SmSeO₃Cl (#62), (010) slab, 7.1 Å thick film
functional: hybrid DFT (HSE06)
conduction band minimum below the vacuum level: 4.57 eV